1. ZnSe (zinc selenide), As-on-Zn substitution, under the most favourable growth conditions for the dopant, Δμ_As = 0 eV and Δμ_Zn = -1.47 eV relative to the elemental phases: r2SCAN with HSE06 band edges (remark: not checked against measurements) E<sub>f</sub>(q = +2, E<sub>F</sub> = E<sub>VBM</sub>) 0.23 eV, E<sub>f</sub>(q = +1, E<sub>F</sub> = E<sub>VBM</sub>) 0.32 eV, E<sub>f</sub>(q = 0, E<sub>F</sub> = E<sub>VBM</sub>) 1.96 eV, E<sub>f</sub>(q = -1, E<sub>F</sub> = E<sub>VBM</sub>) 4.11 eV, E<sub>f</sub>(q = -2, E<sub>F</sub> = E<sub>VBM</sub>) 6.95 eV, E<sub>form</sub> (E<sub>F</sub> at midgap) 1.53 eV
2. B-tantala, Cu interstitial, growth conditions chosen to minimise the dopant's formation energy, Cu chemical potential 0 eV referenced to the element: r2SCAN with HSE06 band edges (remark: a lower state may be missing; not checked against measurements) E<sub>f</sub>(q = +3, E<sub>F</sub> = E<sub>VBM</sub>) -5.75 eV, E<sub>f</sub>(q = +2, E<sub>F</sub> = E<sub>VBM</sub>) -4.43 eV, E<sub>f</sub>(q = +1, E<sub>F</sub> = E<sub>VBM</sub>) -2.03 eV, E<sub>form</sub> (E<sub>F</sub> at midgap) 0.31 eV
3. beta-silicon nitride, Pd-on-Si substitution, using elemental reference phases for the atomic chemical potentials: HSE06 hybrid DFT (remark: a hybrid suits this metal reservoir poorly; not checked against measurements) E<sub>f</sub>(q = -3, E<sub>F</sub> = E<sub>VBM</sub>) 17.29 eV, E<sub>f</sub>(q = -4, E<sub>F</sub> = E<sub>VBM</sub>) 21.85 eV
4. InSb (indium antimonide), Ge-on-In substitution, under the most favourable growth conditions for the dopant, Δμ_Ge = 0 eV and Δμ_In = -0.41 eV relative to the elemental phases: r2SCAN+rVV10 with HSE06 band edges + a hydrogenic model with r2SCAN's band mass (remark: an unsure finite-size correction; not checked against measurements) E<sub>f</sub>(q = 0, E<sub>F</sub> = E<sub>VBM</sub>) 0.60 eV
5. monoclinic zirconium dioxide, Pd interstitial, growth conditions chosen to minimise the dopant's formation energy, Pd chemical potential 0 eV referenced to the element: r2SCAN with HSE06 band edges (remark: a lower state may be missing; an unsure finite-size correction; not checked against measurements) E<sub>f</sub>(q = +4, E<sub>F</sub> = E<sub>VBM</sub>) -3.11 eV, E<sub>f</sub>(q = +3, E<sub>F</sub> = E<sub>VBM</sub>) -2.66 eV
6. o-hafnia [Pca2<sub>1</sub>], Cd-on-Hf substitution, under the most favourable growth conditions for the dopant, Δμ_Cd = -1.42 eV and Δμ_Hf = -9.15 eV relative to the elemental phases: r2SCAN with HSE06 band edges + a polaron self-interaction correction (remark: not checked against measurements) E<sub>f</sub>(q = -1, E<sub>F</sub> = E<sub>VBM</sub>) 4.57 eV
7. Pb<sub>2</sub>ZrTiO<sub>6</sub> (PZT 50/50) [R3m], Ni interstitial, growth conditions chosen to minimise the dopant's formation energy, Ni chemical potential 0 eV referenced to the element: r2SCAN with HSE06 band edges (remark: a lower state may be missing; not checked against measurements) E<sub>f</sub>(q = +4, E<sub>F</sub> = E<sub>VBM</sub>) -4.75 eV, E<sub>f</sub>(q = +3, E<sub>F</sub> = E<sub>VBM</sub>) -4.09 eV, E<sub>f</sub>(q = +2, E<sub>F</sub> = E<sub>VBM</sub>) -2.96 eV, E<sub>f</sub>(q = +1, E<sub>F</sub> = E<sub>VBM</sub>) -0.81 eV, E<sub>f</sub>(q = 0, E<sub>F</sub> = E<sub>VBM</sub>) 2.37 eV, E<sub>form</sub> (E<sub>F</sub> at midgap) 0.92 eV
8. α-SnO [P4/nmm], interstitial Si, in the growth that favours it most, with chemical potentials relative to the elements of -3.29 eV for Si: r2SCAN+rVV10 with HSE06 band edges (remark: an unsure finite-size correction; a lower state may be missing; the defect may not keep this charge in a larger cell; not checked against measurements) E<sub>f</sub>(q = +3, E<sub>F</sub> = E<sub>VBM</sub>) 4.91 eV
9. MgAl2O4 spinel [Fd-3m], B on O's site, in the growth that favours it most, with chemical potentials relative to the elements of -0.19 eV for B and -5.61 eV for O: r2SCAN with HSE06 band edges (remark: an unsure finite-size correction; not checked against measurements) E<sub>f</sub>(q = +5, E<sub>F</sub> = E<sub>VBM</sub>) -10.92 eV, E<sub>f</sub>(q = +4, E<sub>F</sub> = E<sub>VBM</sub>) -7.79 eV, E<sub>f</sub>(q = +3, E<sub>F</sub> = E<sub>VBM</sub>) -6.14 eV, E<sub>f</sub>(q = -3, E<sub>F</sub> = E<sub>VBM</sub>) 24.60 eV, E<sub>form</sub> (E<sub>F</sub> at midgap) 4.63 eV
10. ZnO (zinc oxide), Si-on-O substitution, under the most favourable growth conditions for the dopant, Δμ_Si = -2.73 eV and Δμ_O = -3.28 eV relative to the elemental phases: r2SCAN with HSE06 band edges (remark: an unsure finite-size correction; not checked against measurements) E<sub>f</sub>(q = +4, E<sub>F</sub> = E<sub>VBM</sub>) -2.21 eV, E<sub>f</sub>(q = +3, E<sub>F</sub> = E<sub>VBM</sub>) -0.54 eV
11. YAG garnet, P interstitial, using elemental reference phases for the atomic chemical potentials: HSE06 hybrid DFT (remark: a lower state may be missing; an unsure finite-size correction; not checked against measurements) E<sub>f</sub>(q = +5, E<sub>F</sub> = E<sub>VBM</sub>) -9.78 eV
12. rhombohedral YOF [R-3m], P on F's site, with the pure elements as reservoirs: HSE06 hybrid DFT (remark: not checked against measurements) E<sub>f</sub>(q = -2, E<sub>F</sub> = E<sub>VBM</sub>) 18.07 eV
13. ordered In<sub>0.75</sub>Al<sub>0.25</sub>As [P-43m], Ru interstitial, atomically ordered alloy, growth limit most favourable to defect formation, ruthenium chemical potential of -0.63 eV measured from the element: r2SCAN+rVV10 with HSE06 band edges (remark: a lower state may be missing; not checked against measurements) E<sub>f</sub>(q = +3, E<sub>F</sub> = E<sub>VBM</sub>) 3.24 eV, E<sub>f</sub>(q = +2, E<sub>F</sub> = E<sub>VBM</sub>) 2.50 eV, E<sub>f</sub>(q = +1, E<sub>F</sub> = E<sub>VBM</sub>) 2.88 eV, E<sub>f</sub>(q = 0, E<sub>F</sub> = E<sub>VBM</sub>) 3.56 eV, E<sub>f</sub>(q = -1, E<sub>F</sub> = E<sub>VBM</sub>) 5.18 eV, E<sub>form</sub> (E<sub>F</sub> at midgap) 3.40 eV
14. c-boron nitride, Na interstitial, growth conditions chosen to minimise the dopant's formation energy, Na chemical potential 0 eV referenced to the element: r2SCAN with HSE06 band edges (remark: a lower state may be missing; not checked against measurements) E<sub>f</sub>(q = +1, E<sub>F</sub> = E<sub>VBM</sub>) 10.52 eV, E<sub>f</sub>(q = 0, E<sub>F</sub> = E<sub>VBM</sub>) 15.30 eV, E<sub>form</sub> (E<sub>F</sub> at midgap) 13.42 eV
15. GaN (gallium nitride), Ta interstitial, growth conditions chosen to minimise the dopant's formation energy, Ta chemical potential -1.4 eV referenced to the element: r2SCAN with HSE06 band edges (remark: a lower state may be missing; not checked against measurements) E<sub>f</sub>(q = +1, E<sub>F</sub> = E<sub>VBM</sub>) 7.77 eV
16. sinoite (disilicon dinitride oxide), Ca-on-Si substitution, under the most favourable growth conditions for the dopant, Δμ_Ca = -3.19 eV and Δμ_Si = -1.6 eV relative to the elemental phases: r2SCAN with HSE06 band edges (remark: not converged with the cell's size; not checked against measurements) E<sub>f</sub>(q = -2, E<sub>F</sub> = E<sub>VBM</sub>) 11.87 eV, E<sub>form</sub> (E<sub>F</sub> at midgap) 5.26 eV
17. ordered In<sub>0.125</sub>Al<sub>0.875</sub>N [Cm], Mo interstitial, chemically ordered alloy, μ_Mo − μ_Mo(element) = -1.07 eV: r2SCAN with HSE06 band edges (remark: a lower state may be missing; not checked against measurements) E<sub>f</sub>(q = +1, E<sub>F</sub> = E<sub>VBM</sub>) 6.21 eV, E<sub>f</sub>(q = 0, E<sub>F</sub> = E<sub>VBM</sub>) 10.25 eV
18. rhombohedral antimony(III) telluride [R-3m], Ru interstitial, growth conditions chosen to minimise the dopant's formation energy, Ru chemical potential -0.92 eV referenced to the element: r2SCAN+rVV10 with HSE06 band edges (remark: an unsure finite-size correction; a lower state may be missing; the defect may not keep this charge in a larger cell; not checked against measurements) E<sub>f</sub>(q = +2, E<sub>F</sub> = E<sub>VBM</sub>) 2.69 eV
19. CuAu-ordered Ga<sub>0.5</sub>Al<sub>0.5</sub>As, Ag-on-Ga substitution, ordered alloy, under the most favorable growth conditions for the defect, Δμ_Ag = 0 eV and Δμ_Ga = -0.9 eV relative to the elemental phases: r2SCAN with HSE06 band edges (remark: not checked against measurements) E<sub>f</sub>(q = 0, E<sub>F</sub> = E<sub>VBM</sub>) 2.05 eV, E<sub>f</sub>(q = -1, E<sub>F</sub> = E<sub>VBM</sub>) 2.38 eV, E<sub>f</sub>(q = -2, E<sub>F</sub> = E<sub>VBM</sub>) 3.27 eV, E<sub>form</sub> (E<sub>F</sub> at midgap) 1.43 eV
20. GaAs (gallium arsenide), Ag interstitial, growth conditions chosen to minimise the dopant's formation energy, Ag chemical potential 0 eV referenced to the element: r2SCAN with HSE06 band edges + a hydrogenic model with r2SCAN's band mass (remark: a lower state may be missing; not checked against measurements) E<sub>f</sub>(q = 0, E<sub>F</sub> = E<sub>VBM</sub>) 2.82 eV
21. zircon-type hafnium silicate, W interstitial, using elemental reference phases for the atomic chemical potentials: HSE06 hybrid DFT (remark: a lower state may be missing; an unsure finite-size correction; a hybrid suits this metal reservoir poorly; not checked against measurements) E<sub>f</sub>(q = +6, E<sub>F</sub> = E<sub>VBM</sub>) -9.83 eV
22. InP (indium phosphide), Sn-on-P substitution, under the most favourable growth conditions for the dopant, Δμ_Sn = 0 eV and Δμ_P = -0.71 eV relative to the elemental phases: r2SCAN+rVV10 with HSE06 band edges + a polaron self-interaction correction (remark: not checked against measurements) E<sub>f</sub>(q = 0, E<sub>F</sub> = E<sub>VBM</sub>) 1.40 eV
23. cubic yttria, W interstitial, using elemental reference phases for the atomic chemical potentials: HSE06 hybrid DFT (remark: a lower state may be missing; an unsure finite-size correction; a hybrid suits this metal reservoir poorly; not checked against measurements) E<sub>f</sub>(q = +6, E<sub>F</sub> = E<sub>VBM</sub>) -9.56 eV
24. WO<sub>3</sub> (tungsten(VI) oxide) [P2<sub>1</sub>/c], S-on-O substitution, 2-fold W-coordinated 4e site, d<sub>avg</sub> = 1.97 Å, growth conditions minimizing the formation energy, μ_S = 0 eV and μ_O = -2.18 eV with the elemental references set to zero: r2SCAN with HSE06 band edges (remark: a lower state may be missing; not checked against measurements) E<sub>f</sub>(q = +5, E<sub>F</sub> = E<sub>VBM</sub>) -8.87 eV, E<sub>f</sub>(q = +4, E<sub>F</sub> = E<sub>VBM</sub>) -7.48 eV, E<sub>f</sub>(q = +1, E<sub>F</sub> = E<sub>VBM</sub>) -0.50 eV, E<sub>f</sub>(q = 0, E<sub>F</sub> = E<sub>VBM</sub>) 1.43 eV
25. cubic boron arsenide [F-43m], Cl-on-As substitution, under the most favourable growth conditions for the dopant, Δμ_Cl = -1.41 eV and Δμ_As = 0 eV relative to the elemental phases: r2SCAN with HSE06 band edges (remark: a lower state may be missing; not checked against measurements) E<sub>f</sub>(q = 0, E<sub>F</sub> = E<sub>VBM</sub>) 5.52 eV, E<sub>form</sub> (E<sub>F</sub> at midgap) 5.52 eV
26. ZnTe (zinc telluride), Si interstitial, using elemental reference phases for the atomic chemical potentials: HSE06 hybrid DFT (remark: a lower state may be missing; the guest may have taken a host atom's site; not checked against measurements) E<sub>f</sub>(q = -2, E<sub>F</sub> = E<sub>VBM</sub>) 7.78 eV
27. c-boron phosphide, Ge-on-B substitution, under the most favourable growth conditions for the dopant, Δμ_Ge = -0.05 eV and Δμ_B = -0.96 eV relative to the elemental phases: r2SCAN with HSE06 band edges (remark: not checked against measurements) E<sub>f</sub>(q = +1, E<sub>F</sub> = E<sub>VBM</sub>) 0.83 eV, E<sub>form</sub> (E<sub>F</sub> at midgap) 1.81 eV
28. InAs (indium arsenide), Al-on-In substitution, under the most favourable growth conditions for the dopant, Δμ_Al = -0.49 eV and Δμ_In = 0 eV relative to the elemental phases: r2SCAN+rVV10 with HSE06 band edges (remark: not checked against measurements) E<sub>f</sub>(q = 0, E<sub>F</sub> = E<sub>VBM</sub>) 0.09 eV, E<sub>form</sub> (E<sub>F</sub> at midgap) 0.09 eV
29. ZnInGaO4 [R3m], Au on In's site, in the growth that favours it most, with chemical potentials relative to the elements of 0 eV for Au and -2.98 eV for In: r2SCAN with HSE06 band edges (remark: not checked against measurements) E<sub>f</sub>(q = +2, E<sub>F</sub> = E<sub>VBM</sub>) -0.64 eV, E<sub>f</sub>(q = +1, E<sub>F</sub> = E<sub>VBM</sub>) 0.68 eV, E<sub>f</sub>(q = 0, E<sub>F</sub> = E<sub>VBM</sub>) 2.40 eV, E<sub>f</sub>(q = -1, E<sub>F</sub> = E<sub>VBM</sub>) 5.21 eV, E<sub>f</sub>(q = -2, E<sub>F</sub> = E<sub>VBM</sub>) 8.66 eV, E<sub>form</sub> (E<sub>F</sub> at midgap) 2.19 eV
30. 2H-WSe2 [P63/mmc], La on W's site, in the growth that favours it most, with chemical potentials relative to the elements of -5.51 eV for La and -1.24 eV for W: r2SCAN+rVV10 with HSE06 band edges (remark: not checked against measurements) E<sub>f</sub>(q = -1, E<sub>F</sub> = E<sub>VBM</sub>) 5.68 eV, E<sub>f</sub>(q = -3, E<sub>F</sub> = E<sub>VBM</sub>) 7.86 eV, E<sub>form</sub> (E<sub>F</sub> at midgap) 4.93 eV
31. rutile MgF2 [P42/mnm], S on F's site, with the pure elements as reservoirs: HSE06 hybrid DFT (remark: not checked against measurements) E<sub>f</sub>(q = 0, E<sub>F</sub> = E<sub>VBM</sub>) 7.30 eV, E<sub>f</sub>(q = -1, E<sub>F</sub> = E<sub>VBM</sub>) 12.94 eV
32. 4H-silicon carbide, Cl-on-C substitution, site 2b, first shell 4 × Si at 1.88 Å on average, in the dopant's best-case growth limit, with Cl at -1.8 eV and C at -0.59 eV versus their elemental reference phases: r2SCAN with HSE06 band edges (remark: not converged with the cell's size; an unsure finite-size correction; not checked against measurements) E<sub>f</sub>(q = +3, E<sub>F</sub> = E<sub>VBM</sub>) 1.25 eV, E<sub>form</sub> (E<sub>F</sub> at midgap) 5.96 eV